Relaxed structures from a DFT study of Er on Ga's site in GaAlSb2 (P-4m2)

They can include metastable forms and reference structures, such as a clean host or a free molecule. Learned potentials proposed many of the starting structures, and made any amorphous part.

A periodic cell (Al12ErGa11Sb24), relaxed in r2SCAN+rVV10:
48
Lattice="-4.3383 -8.6766 -6.1288 4.3383 -8.6766 6.1288 -8.6766 4.3383 6.1288" pbc="T T T"
Er -4.341 -8.654 -6.081
Al -6.543 -6.467 -3.017
Al -2.128 -6.446 -3.007
Sb -2.151 -8.666 -1.558
Sb -2.171 -13.058 -1.515
Sb -6.489 -8.675 -1.534
Sb -6.492 -4.313 -1.484
Sb -2.145 -4.29 -1.487
Ga -8.661 -8.683 -0.01
Ga -4.307 -8.66 -0.029
Ga -8.637 -4.325 0.032
Ga -4.315 -4.339 0.015
Sb -4.312 -10.824 1.476
Sb -0.031 -10.831 1.47
Sb -8.676 -6.519 1.518
Sb -4.337 -6.513 1.518
Sb -0.027 -6.521 1.483
Sb -4.33 -2.17 1.523
Sb -8.684 -2.149 1.529
Sb 0.013 -14.955 1.691
Sb 0.002 -2.366 1.673
Al 2.126 -10.883 3.003
Al -6.47 -10.824 3.008
Al -2.173 -10.853 3.059
Al -10.813 -6.549 3.109
Al -6.507 -6.509 3.061
Al -2.174 -6.508 3.064
Al -6.504 -2.165 3.058
Al -2.199 -2.21 3.12
Sb -6.335 -13.012 4.474
Sb 2.001 -8.695 4.458
Sb -6.516 -8.686 4.585
Sb -2.21 -8.685 4.588
Sb -2.209 -4.371 4.641
Sb -6.508 -4.337 4.591
Sb -6.487 0.005 4.59
Ga -4.36 -8.676 6.117
Ga -0.049 -8.701 6.1
Ga -8.684 -8.643 6.098
Ga -8.677 -4.33 6.107
Ga -0.01 -4.34 6.124
Ga -8.652 -0.03 6.112
Ga -4.366 -4.362 6.155
Sb 0.021 -6.535 7.608
Sb -4.339 -2.173 7.644
Sb -4.346 -6.531 7.66
Al -2.133 -6.532 9.147
Al -6.543 -2.157 9.139

A periodic cell (Al12ErGa11Sb24, charge -2), relaxed in r2SCAN+rVV10:
48
Lattice="-4.3383 -8.6766 -6.1288 4.3383 -8.6766 6.1288 -8.6766 4.3383 6.1288" pbc="T T T"
Al -2.152 -10.892 -2.989
Al -6.532 -6.495 -2.996
Al -2.124 -6.457 -2.994
Sb -2.146 -13.096 -1.538
Sb -6.501 -8.686 -1.495
Sb -2.129 -8.669 -1.55
Sb -6.429 -4.314 -1.487
Sb -2.083 -4.283 -1.513
Ga -4.315 -13.021 -0.002
Ga -8.651 -8.704 0.046
Ga -0.026 -8.705 0.035
Ga -4.29 -8.645 -0.031
Ga -8.584 -4.338 0.035
Ga -4.24 -4.346 0.033
Ga -0.005 -13.179 0.065
Sb -0.08 -10.928 1.4
Sb -0.068 -6.485 1.396
Sb -4.304 -10.798 1.452
Sb -8.695 -6.527 1.535
Sb -4.36 -6.53 1.532
Sb -8.681 -2.157 1.529
Sb -4.346 -2.188 1.554
Sb 0.008 -15.253 1.694
Sb 0.015 -2.119 1.651
Al 2.058 -10.933 2.947
Al -6.451 -10.799 2.99
Al -2.163 -6.535 3.048
Al 2.047 -6.501 2.976
Al -2.168 -10.848 3.06
Al -6.534 -6.542 3.092
Al -6.525 -2.166 3.101
Al -2.174 -2.188 3.115
Sb 1.84 -8.732 4.35
Sb -6.208 -13.014 4.389
Sb -6.534 -8.712 4.61
Sb -2.22 -8.691 4.604
Sb -6.533 -4.356 4.613
Sb -2.177 -4.378 4.602
Sb -6.467 0.009 4.614
Ga -4.366 -8.676 6.131
Ga -0.074 -8.727 6.145
Ga -4.34 -4.365 6.13
Ga -8.61 0.112 6.199
Sb 0.038 -6.55 7.6
Sb -4.357 -6.516 7.661
Sb -4.365 -2.212 7.669
Al -2.113 -6.563 9.135
Er -4.363 -4.325 11.994

A periodic cell (Al12ErGa11Sb24, charge -1, atomic moments summing to 0.4 μB), relaxed in r2SCAN+rVV10 with forces of up to 0.11 eV/Å left:
48
Lattice="-4.3383 -8.6766 -6.1288 4.3383 -8.6766 6.1288 -8.6766 4.3383 6.1288" pbc="T T T"
Al -2.142 -10.884 -3.018
Al -6.536 -6.481 -3.025
Sb -2.142 -8.658 -1.573
Sb -2.148 -13.064 -1.529
Sb -6.479 -8.677 -1.534
Sb -6.46 -4.316 -1.5
Sb -2.101 -4.28 -1.499
Ga -8.632 -8.694 0.013
Ga -4.292 -8.65 -0.037
Ga -8.607 -4.325 0.022
Ga -4.277 -4.342 0.007
Sb -4.302 -10.814 1.449
Sb -0.037 -10.847 1.433
Sb -0.035 -6.513 1.448
Sb -8.683 -6.518 1.515
Sb -4.345 -6.517 1.511
Sb -4.336 -2.183 1.526
Sb -8.679 -2.149 1.522
Sb 0.018 -15.053 1.682
Sb 0.005 -2.27 1.655
Al -2.164 -10.852 3.044
Al -6.453 -10.816 2.99
Al -2.17 -6.527 3.05
Al 2.11 -6.494 2.998
Al -6.515 -6.525 3.059
Al -6.507 -2.162 3.066
Al -2.19 -2.202 3.11
Al -10.797 -2.096 3.119
Sb -6.28 -13.016 4.432
Sb 1.963 -8.706 4.418
Sb -6.506 -8.696 4.583
Sb -2.196 -8.694 4.585
Sb -2.199 -4.378 4.612
Sb -6.51 -4.345 4.586
Sb -6.459 0.002 4.599
Ga -8.665 -8.703 6.127
Ga -4.344 -8.676 6.116
Ga -0.042 -8.718 6.113
Ga -4.353 -4.369 6.141
Ga -8.683 -4.334 6.101
Ga 0.006 -4.343 6.109
Ga -8.614 0.022 6.144
Sb 0.028 -6.54 7.591
Sb -4.345 -2.193 7.65
Sb -4.342 -6.529 7.655
Al -6.565 -6.557 9.107
Al -2.118 -6.551 9.138
Er -4.329 -4.312 12.181

A periodic cell (Al12ErGa11Sb24), relaxed in r2SCAN+rVV10 with forces of up to 0.35 eV/Å left:
48
Lattice="-4.3383 -8.6766 -6.1288 4.3383 -8.6766 6.1288 -8.6766 4.3383 6.1288" pbc="T T T"
Al -6.384 -6.275 -2.983
Sb -2.146 -13.037 -1.564
Sb -6.463 -8.652 -1.591
Sb -2.142 -8.689 -1.568
Sb -2.155 -4.311 -1.528
Sb -6.553 -4.194 -1.436
Ga -8.84 -4.314 -0.063
Ga -4.274 -13.017 -0.005
Ga -4.297 -8.684 -0.031
Ga -4.313 -4.308 -0.009
Er -1.844 0.032 1.264
Sb 0.095 -15.127 1.482
Sb -4.356 -10.847 1.502
Sb 0.023 -10.829 1.469
Sb -8.654 -6.494 1.463
Sb -4.335 -6.5 1.477
Sb 0.016 -6.522 1.472
Sb -8.668 -2.169 1.509
Sb 0.075 -2.202 1.475
Sb -4.271 -2.129 1.511
Al -2.153 -10.832 2.993
Al -10.813 -6.537 3.039
Al -6.5 -6.513 3.026
Al -2.157 -6.499 3.001
Al -6.483 -2.139 3.033
Al -6.487 -10.959 3.116
Al -2.05 -2.35 3.147
Al -10.816 -2.136 3.086
Sb -6.508 -8.691 4.545
Sb -2.276 -8.667 4.527
Sb 2.231 -8.678 4.473
Sb -6.48 -4.331 4.548
Sb -6.492 0.022 4.557
Sb -6.772 -13.026 4.738
Sb -2.172 -4.444 4.685
Ga -0.081 -8.655 5.907
Ga -4.392 -8.669 6.135
Ga -8.667 -8.646 6.088
Ga -8.65 -4.335 6.074
Ga -8.66 -0.016 6.109
Ga -4.329 0.004 6.08
Ga -4.376 -4.341 6.155
Sb -4.281 -2.152 7.62
Sb -4.29 -6.512 7.65
Sb 0.059 -6.509 7.658
Al -6.499 -6.527 9.137
Al -6.491 -2.159 9.118
Al -2.124 -6.409 9.245

A periodic cell (Al12ErGa11Sb24), relaxed in r2SCAN+rVV10 with forces of up to 0.24 eV/Å left:
48
Lattice="-4.3383 -8.6766 -6.1288 4.3383 -8.6766 6.1288 -8.6766 4.3383 6.1288" pbc="T T T"
Al -6.512 -6.474 -3.042
Sb -6.485 -8.678 -1.558
Sb -2.146 -8.685 -1.58
Sb -2.169 -13.079 -1.535
Sb -6.477 -4.322 -1.503
Sb -2.14 -4.315 -1.511
Ga -4.304 -8.666 -0.056
Ga -8.648 -8.678 -0.016
Ga -8.618 -4.323 0.015
Ga -4.305 -4.346 0.011
Er 0 -0.016 0.023
Sb -0.028 -10.864 1.445
Sb -4.309 -10.827 1.456
Sb -8.667 -6.514 1.507
Sb -4.336 -6.526 1.498
Sb -0.032 -6.543 1.455
Sb -8.676 -2.152 1.518
Sb -4.32 -2.172 1.51
Sb 0.029 -15.015 1.652
Sb 0.003 -2.388 1.667
Al -2.17 -10.861 3.038
Al -6.464 -10.825 2.994
Al -6.5 -6.518 3.049
Al -2.176 -6.52 3.045
Al -6.492 -2.168 3.045
Al -10.806 -6.567 3.091
Al -2.194 -2.223 3.112
Al -10.804 -2.13 3.097
Sb 1.994 -8.716 4.426
Sb -6.311 -13.011 4.458
Sb -6.517 -8.694 4.577
Sb -2.214 -8.693 4.571
Sb -2.205 -4.384 4.626
Sb -6.499 -4.343 4.573
Sb -6.476 0.001 4.58
Ga -8.69 -8.689 6.091
Ga -4.364 -8.676 6.11
Ga -0.048 -8.706 6.079
Ga -8.671 -4.364 6.093
Ga -4.361 -4.354 6.142
Ga -0.005 -4.347 6.108
Ga -8.653 -0.045 6.096
Sb -4.334 -6.527 7.644
Sb 0.046 -6.541 7.591
Sb -4.338 -2.172 7.634
Al -6.547 -6.571 9.107
Al -2.112 -6.536 9.129
Al -6.553 -2.175 9.114

A periodic cell (Al24ErGa23Sb48), relaxed in r2SCAN+rVV10:
96
Lattice="8.6766 0 -12.2576 4.3383 13.0149 -6.1288 8.6766 4.3383 12.2576" pbc="T T T"
Al 10.823 10.801 -15.28
Sb 10.83 8.647 -13.751
Sb 10.858 13.012 -13.791
Sb 15.168 13.003 -13.807
Ga 8.691 13.011 -12.27
Ga 13.02 13.011 -12.261
Ga 13.017 8.673 -12.249
Sb 8.702 10.842 -10.768
Sb 17.333 15.154 -10.775
Sb 8.676 6.55 -10.724
Sb 13.019 6.508 -10.728
Sb 13.025 10.851 -10.732
Sb 8.688 2.368 -10.607
Al 6.49 2.2 -9.158
Al 6.51 6.505 -9.193
Al 10.85 6.504 -9.193
Al 6.551 10.823 -9.236
Al 15.197 10.841 -9.198
Al 10.85 10.852 -9.205
Al 15.187 15.174 -9.199
Al 10.878 2.208 -9.147
Sb 6.721 13.017 -7.776
Sb 6.515 8.678 -7.654
Sb 10.834 8.688 -7.673
Sb 15.188 8.678 -7.656
Sb 10.908 13.016 -7.651
Sb 15.209 13.011 -7.654
Sb 6.495 4.359 -7.629
Sb 10.877 4.366 -7.611
Ga 13.001 8.699 -6.166
Ga 8.68 4.34 -6.125
Ga 13.035 4.355 -6.101
Ga 4.344 8.587 -6.139
Ga 8.683 8.674 -6.132
Ga 8.767 13.017 -6.117
Ga 13.056 13.018 -6.126
Ga 17.368 13.008 -6.131
Er 21.676 17.339 -6.131
Sb 4.364 2.174 -4.637
Sb 8.681 2.171 -4.61
Sb 4.334 6.46 -4.596
Sb 8.675 6.513 -4.601
Sb 12.996 6.559 -4.628
Sb 8.684 10.843 -4.604
Sb 13.02 10.849 -4.615
Sb 17.356 10.843 -4.609
Sb 13.019 15.188 -4.602
Sb 17.359 15.18 -4.606
Sb 4.344 10.622 -4.47
Al 2.208 2.191 -3.108
Al 6.513 2.164 -3.069
Al 2.168 6.501 -3.064
Al 6.506 6.504 -3.061
Al 10.844 6.51 -3.062
Al 15.154 6.539 -3.111
Al 10.855 10.834 -3.068
Al 15.185 10.833 -3.072
Al 10.853 15.179 -3.059
Al 15.19 15.175 -3.067
Al 6.54 10.79 -3.026
Sb 14.958 4.331 -1.679
Sb 2.167 4.335 -1.523
Sb 6.483 4.333 -1.527
Sb 10.784 4.334 -1.529
Sb 6.536 8.647 -1.477
Sb 10.846 8.674 -1.512
Sb 15.186 8.674 -1.52
Sb 10.844 13.005 -1.527
Sb 15.182 13.005 -1.529
Ga 4.33 4.338 0.004
Ga 8.638 4.332 0
Ga 12.93 4.33 -0.001
Ga 8.695 8.649 0.033
Ga 13.018 8.676 0.001
Ga 17.354 8.752 -0.006
Ga 8.655 12.992 -0.036
Ga 13.016 13.012 -0.007
Ga 17.346 13.015 -0.003
Sb 4.345 2.178 1.532
Sb 8.686 6.487 1.544
Sb 13.023 6.507 1.52
Sb 8.683 10.847 1.515
Sb 13.021 10.85 1.523
Sb 13.024 15.184 1.522
Al 10.814 15.137 3.008
Al 6.511 6.5 3.07
Al 10.86 6.49 3.067
Al 10.849 10.836 3.058
Sb 6.512 4.337 4.614
Sb 10.858 4.328 4.607
Sb 10.848 8.669 4.6
Sb 10.853 13.004 4.602
Ga 8.686 4.333 6.125
Ga 8.681 8.669 6.123
Ga 13.012 8.668 6.125
Sb 8.682 6.505 7.652

A periodic cell (Al12ErGa11Sb24), relaxed in HSE06 with forces of up to 0.11 eV/Å left:
48
Lattice="-4.3383 -8.6766 -6.1288 4.3383 -8.6766 6.1288 -8.6766 4.3383 6.1288" pbc="T T T"
Er -4.341 -8.659 -6.085
Al -6.542 -6.465 -3.011
Sb -2.153 -8.666 -1.557
Sb -2.171 -13.055 -1.519
Sb -6.493 -8.676 -1.536
Sb -6.491 -4.308 -1.491
Sb -2.144 -4.29 -1.494
Ga -8.662 -8.683 -0.005
Ga -4.311 -8.659 -0.027
Ga -8.631 -4.323 0.032
Ga -4.316 -4.336 0.016
Sb -4.309 -10.827 1.477
Sb -0.029 -10.831 1.476
Sb -8.674 -6.517 1.524
Sb -4.336 -6.51 1.519
Sb -0.025 -6.52 1.484
Sb -4.332 -2.167 1.528
Sb -8.68 -2.149 1.535
Sb 0.014 -14.941 1.711
Sb 0.005 -2.387 1.699
Al 2.125 -10.884 3.001
Al -6.467 -10.82 3.002
Al -2.171 -10.851 3.055
Al -10.806 -6.547 3.115
Al -6.505 -6.509 3.059
Al -2.173 -6.51 3.059
Al -6.502 -2.167 3.061
Al -2.203 -2.214 3.124
Al -10.8 -2.107 3.125
Sb -6.305 -13.013 4.446
Sb 1.976 -8.692 4.434
Sb -6.52 -8.684 4.581
Sb -2.216 -8.684 4.581
Sb -2.209 -4.376 4.634
Sb -6.509 -4.339 4.589
Sb -6.489 0.001 4.589
Ga -4.364 -8.677 6.118
Ga -0.059 -8.697 6.1
Ga -8.688 -8.641 6.104
Ga -8.679 -4.333 6.11
Ga -0.011 -4.343 6.123
Ga -8.654 -0.029 6.116
Ga -4.367 -4.361 6.152
Sb 0.026 -6.533 7.615
Sb -4.341 -2.175 7.647
Sb -4.346 -6.53 7.66
Al -2.13 -6.538 9.141
Al -6.546 -2.151 9.134

A periodic cell (Al12ErGa11Sb24, charge -2), relaxed in HSE06:
48
Lattice="-4.3383 -8.6766 -6.1288 4.3383 -8.6766 6.1288 -8.6766 4.3383 6.1288" pbc="T T T"
Al -2.153 -10.892 -2.99
Al -6.529 -6.499 -3.005
Al -2.123 -6.455 -2.988
Sb -2.15 -8.671 -1.556
Sb -2.135 -13.09 -1.536
Sb -6.497 -8.683 -1.504
Sb -6.442 -4.316 -1.499
Sb -2.082 -4.282 -1.509
Ga -8.65 -8.706 0.042
Ga -0.033 -8.698 0.019
Ga -4.299 -8.65 -0.02
Ga -8.592 -4.336 0.03
Ga -4.252 -4.345 0.026
Ga 0.003 -13.16 0.064
Sb -0.071 -10.908 1.41
Sb -0.062 -6.495 1.41
Sb -4.302 -10.813 1.459
Sb -8.694 -6.527 1.538
Sb -4.358 -6.525 1.537
Sb -8.684 -2.158 1.534
Sb -4.341 -2.189 1.556
Sb 0.016 -15.232 1.702
Sb 0.013 -2.135 1.661
Al 2.069 -10.932 2.955
Al -6.452 -10.801 2.989
Al -2.164 -6.539 3.05
Al 2.055 -6.496 2.983
Al -2.165 -10.844 3.059
Al -6.532 -6.541 3.089
Al -6.523 -2.166 3.095
Al -2.173 -2.187 3.116
Sb 1.845 -8.73 4.342
Sb -6.218 -13.014 4.383
Sb -6.53 -8.712 4.602
Sb -2.213 -8.691 4.603
Sb -6.532 -4.355 4.604
Sb -2.189 -4.382 4.597
Sb -6.468 0.004 4.607
Ga -4.364 -8.678 6.134
Ga -0.067 -8.727 6.142
Ga -4.348 -4.369 6.132
Ga 0.021 -4.35 6.116
Ga -8.608 0.102 6.197
Sb 0.033 -6.549 7.604
Sb -4.353 -6.52 7.667
Sb -4.366 -2.211 7.672
Al -2.114 -6.565 9.138
Er -4.37 -4.332 12.007

A periodic cell (Al12ErGa11Sb24, charge -1, net moment 1 μB), relaxed in HSE06 with forces of up to 0.13 eV/Å left:
48
Lattice="-4.3383 -8.6766 -6.1288 4.3383 -8.6766 6.1288 -8.6766 4.3383 6.1288" pbc="T T T"
Al -2.135 -10.883 -3.014
Al -6.527 -6.482 -3.023
Sb -2.147 -8.662 -1.569
Sb -2.148 -13.062 -1.535
Sb -6.484 -8.679 -1.539
Sb -6.46 -4.313 -1.51
Sb -2.107 -4.284 -1.509
Ga -8.639 -8.691 0.01
Ga -4.299 -8.654 -0.035
Ga -8.602 -4.326 0.018
Ga -4.282 -4.339 0.007
Sb -0.035 -10.845 1.446
Sb -4.3 -10.822 1.457
Sb -8.677 -6.516 1.521
Sb -4.34 -6.516 1.515
Sb -0.032 -6.518 1.454
Sb -8.674 -2.154 1.528
Sb -4.332 -2.177 1.531
Sb 0.022 -15.032 1.697
Sb 0.014 -2.294 1.674
Al -6.45 -10.814 2.989
Al -2.163 -10.847 3.045
Al -2.167 -6.526 3.048
Al 2.112 -6.49 2.991
Al -6.51 -6.521 3.059
Al -6.503 -2.164 3.067
Al -2.183 -2.203 3.109
Al -10.795 -2.104 3.122
Sb -6.259 -13.015 4.412
Sb 1.937 -8.702 4.392
Sb -6.51 -8.693 4.575
Sb -2.204 -8.689 4.583
Sb -2.2 -4.379 4.607
Sb -6.513 -4.345 4.585
Sb -6.467 0.002 4.592
Ga -8.669 -8.692 6.129
Ga -4.352 -8.679 6.118
Ga -0.049 -8.713 6.11
Ga -4.354 -4.367 6.139
Ga -8.686 -4.338 6.107
Ga 0.005 -4.348 6.108
Ga -8.622 0.014 6.145
Sb 0.035 -6.541 7.601
Sb -4.34 -6.528 7.657
Sb -4.341 -2.191 7.651
Al -6.563 -6.557 9.107
Al -2.114 -6.551 9.134
Er -4.341 -4.316 12.19

A periodic cell (Al12ErGa11Sb24), relaxed in DD-RSH-CAM:
48
Lattice="-4.3383 -8.6766 -6.1288 4.3383 -8.6766 6.1288 -8.6766 4.3383 6.1288" pbc="T T T"
Er -4.34 -8.658 -6.081
Al -6.544 -6.466 -3.01
Sb -2.152 -8.665 -1.565
Sb -2.172 -13.057 -1.524
Sb -6.492 -8.676 -1.543
Sb -6.493 -4.308 -1.494
Sb -2.145 -4.288 -1.498
Ga -8.661 -8.684 -0.005
Ga -4.309 -8.658 -0.029
Ga -8.636 -4.323 0.033
Ga -4.316 -4.337 0.017
Sb -4.309 -10.825 1.482
Sb -0.03 -10.834 1.48
Sb -8.675 -6.518 1.529
Sb -4.337 -6.511 1.526
Sb -0.026 -6.518 1.488
Sb -4.332 -2.167 1.533
Sb -8.68 -2.148 1.541
Sb 0.013 -14.943 1.719
Sb 0.004 -2.383 1.707
Al 2.124 -10.886 3
Al -6.467 -10.819 3.001
Al -2.171 -10.852 3.055
Al -10.805 -6.548 3.116
Al -6.506 -6.509 3.059
Al -2.173 -6.51 3.059
Al -6.502 -2.167 3.06
Al -2.206 -2.213 3.125
Al -10.798 -2.106 3.127
Sb -6.312 -13.013 4.44
Sb 1.984 -8.693 4.428
Sb -6.519 -8.684 4.574
Sb -2.214 -8.684 4.575
Sb -2.21 -4.377 4.63
Sb -6.509 -4.339 4.582
Sb -6.486 0.001 4.582
Ga -4.363 -8.677 6.118
Ga -0.054 -8.699 6.098
Ga -8.688 -8.646 6.102
Ga -8.678 -4.333 6.11
Ga -0.012 -4.343 6.124
Ga -8.652 -0.025 6.114
Ga -4.368 -4.362 6.154
Sb 0.027 -6.534 7.619
Sb -4.346 -6.531 7.667
Sb -4.341 -2.175 7.653
Al -2.129 -6.539 9.14
Al -6.546 -2.15 9.133

A periodic cell (Al12ErGa11Sb24, charge -2), relaxed in DD-RSH-CAM:
48
Lattice="-4.3383 -8.6766 -6.1288 4.3383 -8.6766 6.1288 -8.6766 4.3383 6.1288" pbc="T T T"
Al -2.151 -10.896 -2.987
Al -6.529 -6.495 -3.001
Al -2.121 -6.45 -2.985
Sb -2.149 -8.67 -1.567
Sb -2.135 -13.094 -1.538
Sb -6.498 -8.683 -1.513
Sb -6.443 -4.313 -1.502
Sb -2.082 -4.278 -1.508
Ga -8.649 -8.707 0.044
Ga -0.034 -8.699 0.016
Ga -4.298 -8.647 -0.025
Ga -8.594 -4.336 0.033
Ga -4.253 -4.347 0.029
Ga 0.003 -13.167 0.063
Sb -0.072 -10.911 1.414
Sb -0.063 -6.492 1.414
Sb -4.303 -10.81 1.463
Sb -8.695 -6.527 1.544
Sb -4.359 -6.526 1.545
Sb -8.684 -2.158 1.54
Sb -4.34 -2.189 1.565
Sb 0.018 -15.235 1.708
Sb 0.014 -2.13 1.666
Al 2.07 -10.935 2.953
Al -6.454 -10.798 2.99
Al 2.056 -6.494 2.983
Al -2.166 -10.845 3.059
Al -6.534 -6.541 3.091
Al -2.164 -6.539 3.051
Al -6.523 -2.166 3.096
Al -2.172 -2.19 3.12
Sb 1.843 -8.732 4.331
Sb -6.214 -13.014 4.373
Sb -6.531 -8.711 4.599
Sb -2.213 -8.691 4.596
Sb -6.534 -4.355 4.597
Sb -2.189 -4.385 4.594
Sb -6.466 0.003 4.602
Ga -4.364 -8.677 6.135
Ga -0.066 -8.729 6.142
Ga -4.351 -4.368 6.132
Ga 0.02 -4.349 6.118
Ga -8.605 0.108 6.196
Sb 0.035 -6.55 7.61
Sb -4.352 -6.519 7.672
Sb -4.366 -2.212 7.678
Al -2.115 -6.567 9.139
Er -4.37 -4.33 11.991

A periodic cell (Al12ErGa11Sb24, charge -1, net moment 1 μB), relaxed in DD-RSH-CAM with forces of up to 0.11 eV/Å left:
48
Lattice="-4.3383 -8.6766 -6.1288 4.3383 -8.6766 6.1288 -8.6766 4.3383 6.1288" pbc="T T T"
Al -2.133 -10.885 -3.012
Al -6.53 -6.481 -3.021
Sb -2.146 -8.662 -1.579
Sb -2.149 -13.065 -1.539
Sb -6.483 -8.679 -1.546
Sb -6.463 -4.311 -1.514
Sb -2.107 -4.281 -1.51
Ga -8.636 -8.692 0.011
Ga -4.297 -8.652 -0.037
Ga -8.606 -4.325 0.02
Ga -4.283 -4.34 0.009
Sb -0.037 -10.848 1.45
Sb -4.3 -10.82 1.462
Sb -8.678 -6.516 1.526
Sb -4.34 -6.517 1.523
Sb -0.034 -6.515 1.459
Sb -8.674 -2.154 1.534
Sb -4.331 -2.178 1.538
Sb 0.022 -15.035 1.705
Sb 0.013 -2.29 1.682
Al -6.452 -10.812 2.989
Al -2.164 -10.847 3.045
Al -2.167 -6.526 3.049
Al 2.112 -6.489 2.99
Al -6.512 -6.521 3.06
Al -6.503 -2.163 3.067
Al -2.186 -2.204 3.112
Al -10.793 -2.1 3.124
Sb -6.26 -13.015 4.403
Sb 1.941 -8.702 4.384
Sb -6.509 -8.693 4.57
Sb -2.202 -8.69 4.576
Sb -2.201 -4.381 4.603
Sb -6.514 -4.344 4.577
Sb -6.463 0.002 4.587
Ga -8.667 -8.697 6.127
Ga -4.35 -8.679 6.118
Ga -0.046 -8.714 6.11
Ga -4.357 -4.367 6.139
Ga -8.686 -4.338 6.105
Ga 0.004 -4.347 6.109
Ga -8.619 0.019 6.144
Sb 0.036 -6.542 7.605
Sb -4.339 -6.528 7.663
Sb -4.341 -2.192 7.656
Al -6.563 -6.559 9.105
Al -2.114 -6.553 9.134
Er -4.34 -4.315 12.184
